With GGA-PBE, we obtain for Al substituting for Si in GeSi2O6 (C2) (25% Al) a total spin moment ms of the cell of 1 μB and a largest single-site spin moment (m_max) of 0.155 μB. Calculations on sulfur incorporated on the fluorine sublattice (S_F) in rhombohedral PbF2 (R-3m, no. 166) (under -3% of biaxial strain in the (111) plane, 1 in 16) with LDA yield a total spin moment ms of the cell of 1 μB and a largest single-site spin moment (m_max) of 0.477 μB. With r²SCAN, we obtain for a neutral vacancy on the indium sublattice (V_In) in InN (36-atom cell) a total spin moment ms of the cell of 3.074 μB and a largest single-site spin moment (m_max) of 0.639 μB. With SCAN, we obtain for neutral hydrogen in an interstitial position (H_i) in rutile MgF2 (P4_2/mnm, no. 136) (24-atom cell) a total spin moment ms of the cell of 1 μB and a largest single-site spin moment (m_max) of 0.373 μB. With GGA-PBE, we obtain for a neutral Si vacancy (site 4 of 4) in SnSi4C5 (P3m1) (30-atom cell) (remark: doubtful: the moment doesn't fit the electron count, so bands are partly filled on this k-mesh) a total spin moment ms of the cell of 2.209 μB and a largest single-site spin moment (m_max) of 0.258 μB. With GGA-PBE, we obtain for tellurium incorporated on the arsenic sublattice (Te_As) in trigonal ordered AlAs0.5Sb0.5 (P3m1, no. 156) (1 in 9) (remark: doubtful) a total spin moment ms of the cell of 0.456 μB and a largest single-site spin moment (m_max) of 0.011 μB. With GGA-PBE, we obtain for a neutral vacancy on the beryllium sublattice (V_Be) in wurtzite BeO (P6_3mc, no. 186) (under +2.4% of biaxial strain in the (0001) plane, 36-atom cell) a total spin moment ms of the cell of 2 μB and a largest single-site spin moment (m_max) of 0.333 μB. Calculations on neutral copper in an interstitial position (Cu_i) in ilmenite-type LiNbO3 (R-3, no. 148) (40-atom cell) with GGA-PBEsol (remark: doubtful) yield a total spin moment ms of the cell of 0.001 μB and a largest single-site spin moment (m_max) of 0.000 μB. Calculations on a neutral vacancy on the potassium sublattice (V_K) in KBBF (KBe2BO3F2) (R32, no. 155) (36-atom cell) with GGA-PBE yield a total spin moment ms of the cell of 0.998 μB and a largest single-site spin moment (m_max) of 0.105 μB. With rSCAN, we obtain for a neutral vacancy on the oxygen sublattice (V_O) in monoclinic H2MnO2 (C2/m, no. 12) (30-atom cell) a total spin moment ms of the cell of 0.000 μB and a largest single-site spin moment (m_max) of 4.559 μB. Calculations on a neutral vacancy on the nitrogen sublattice (V_N) (next to 1 In and 5 Sc) in orthorhombic ordered Sc0.75In0.25N (Cmmm, no. 65) (32-atom cell) with LDA (remark: doubtful) yield a total spin moment ms of the cell of 0.267 μB and a largest single-site spin moment (m_max) of 0.046 μB. With r²SCAN, we obtain for iron incorporated on the gallium sublattice (Fe_Ga) in GaN (1 in 24) a total spin moment ms of the cell of 5 μB and a largest single-site spin moment (m_max) of 3.612 μB. Calculations on a neutral vacancy on the nitrogen sublattice (V_N) (site 1 of 8) in monoclinic InGaAl6N8 (Pm, no. 6) (32-atom cell) with GGA-PBE (remark: doubtful) yield a total spin moment ms of the cell of 0.136 μB and a largest single-site spin moment (m_max) of 0.042 μB. Calculations on a neutral vacancy on the hafnium sublattice (V_Hf) in rhombohedral Zn2HfSnO6 (R3, no. 146) (40-atom cell) with r²SCAN yield a total spin moment ms of the cell of 4 μB and a largest single-site spin moment (m_max) of 0.573 μB. Calculations on a neutral vacancy on the tellurium sublattice (V_Te) (site 4 of 5) in monoclinic SnGeSb2Te5 (Cm, no. 8) (36-atom cell) with GGA-PBEsol (remark: doubtful) yield a total spin moment ms of the cell of 0.484 μB and a largest single-site spin moment (m_max) of 0.090 μB. With GGA-PBEsol, we obtain for nitrogen incorporated on the oxygen sublattice (N_O) (3-fold site) in monoclinic Mg2C2O3S3 (C2, no. 5) (1 in 9) a total spin moment ms of the cell of 0.999 μB and a largest single-site spin moment (m_max) of 0.351 μB. With GGA-PBEsol, we obtain for zinc incorporated on the nickel sublattice (Zn_Ni) (next to 12 Ni) in cubic CuNi7 (Fm-3m, no. 225) (1 in 28) (remark: doubtful) a total spin moment ms of the cell of 13.23 μB. Calculations on silicon incorporated on the phosphorus sublattice (Si_P) (site 3 of 4) in triclinic SnGeP4O14 (P1, no. 1) (12.5% Si) with revPBE yield a total spin moment ms of the cell of 1 μB and a largest single-site spin moment (m_max) of 0.184 μB. With LDA, we obtain for As substituting for O in SrCaO2 (R-3m) (1 in 14) a total spin moment ms of the cell of 0.967 μB and a largest single-site spin moment (m_max) of 0.309 μB. With r2SCAN+rVV10, we obtain for a neutral vacancy on the potassium sublattice (V_K) (10-fold site) in rhombohedral K4CdP2 (R-3m, no. 166) (28-atom cell) a total spin moment ms of the cell of 0.999 μB and a largest single-site spin moment (m_max) of 0.072 μB. Calculations on a neutral vacancy on the indium sublattice (V_In) in CuAu-I ordered In0.5Ga0.5As (P-4m2, no. 115) (32-atom cell) with GGA-PBEsol (remark: doubtful: the moment doesn't fit the electron count, so bands are partly filled on this k-mesh) yield a total spin moment ms of the cell of 0.855 μB and a largest single-site spin moment (m_max) of 0.054 μB. Calculations on boron incorporated on the silicon sublattice (B_Si) (site 2 of 2) in tetragonal ordered Ge0.25Si0.75O2 (P-4, no. 81) (1 in 6) with GGA-PBEsol yield a total spin moment ms of the cell of 1 μB and a largest single-site spin moment (m_max) of 0.415 μB. Calculations on zirconium incorporated on the tantalum sublattice (Zr_Ta) in orthorhombic ordered Ta0.5Nb0.5N (Imm2, no. 44) (1 in 9) with GGA-PBE (remark: doubtful) yield a total spin moment ms of the cell of 0.355 μB and a largest single-site spin moment (m_max) of 0.018 μB. Calculations on nitrogen incorporated on the oxygen sublattice (N_O) in tetragonal LaPO4 (I4_1/amd, no. 141) (1 in 24) with GGA-PBE yield a total spin moment ms of the cell of 1 μB and a largest single-site spin moment (m_max) of 0.460 μB.